First-principles data

SnAt₂ (space group P6₃mc, no. 186), sheet, 2 layers / TASK / harmonic mean of the directional hole effective masses: 1.437 m0
Os₂RuP₁₂ (space group P-1, no. 2) / MGGAC (remark: doubtful) / harmonic mean of the directional hole effective masses: 0.692 m0
(010) Sr₂GeO₄ surface (space group Fddd, no. 70), 13.0 Å film / PBEsol / electron affinity: 2.62 eV
ZnPt₃Ca₂ (space group R-3m, no. 166) / vdW-DF3-opt2 / density of states within about 0.4 eV of the Fermi energy: 0.363 states/eV per atom
BiTlNaRb, (11-20) film, about 11 Å thick (on the ordered crystal's own axes), with Li for the outermost Na / r2SCAN / electron affinity: 2.23 eV
MgGa2 (space group I4/mmm), (110) surface, 6.4 Å film / PBEsol+D3(BJ) / calculated band gap: 0.00 eV
V2NiSi2 (space group C2/m), Fe substituting for Ni, 1 in 6 / HSE06 / density of states within about 0.4 eV of the Fermi energy: 0.389 states/eV per atom
Ag₃Cu₂Sc (space group Imm2, no. 44) / PBEsol (remark: doubtful: the cell and its end members may not have kept one structure) / mixing energy relative to ScCu₅ and ScAg₅ in the F-43m structure: -4.505 meV per atom
CrHf₂Si₂ (space group P4/mbm, no. 127), Ti-for-Cr substitution (TiCr), 1 in 6 / PBEsol / density of states within about 0.4 eV of the Fermi energy: 0.548 states/eV per atom
(11-20) Ga₄BP₄Sb surface (space group R3m, no. 160), 3.8 Å film / HISS (remark: doubtful: this k-mesh is coarse for a metal) / IP: 5.94 eV
(11-20) Cd₄NaP₃ surface (space group R-3m, no. 166), 4.3 Å film / TM / IP: 3.58 eV
Ca2MgPt4Al3 (space group P-4m2), Zn substituting for Mg, 1 in 4 / SevenNet-l3i5 (machine-learned potential) / substitution energy: 0.20 eV
TlF, (010) film, about 9 Å thick / HSEsol / calculated min. direct gap: 4.316 eV
Ba3MgGe2 (space group Ibam) / vdW-DF3-opt2 (remark: doubtful: it includes the strain energy of another functional's geometry) / formation energy: -0.51 eV/atom
tetragonal Fe₂B (space group I4/mcm, no. 140), Cd-for-Fe substitution (CdFe), 1 in 16 / r2SCAN+rVV10 / density of states within about 0.4 eV of the Fermi energy: 0.437 states/eV per atom / spin polarisation near the Fermi level: -43.75 % / M_tot per cell: 34.4 μ_B / highest spin moment of any atom: 2.617 μ_B
ordered MoGe₀.₅Si₁.₅ (space group P4mm, no. 99) / PBEsol / calculated band gap: 0.00 eV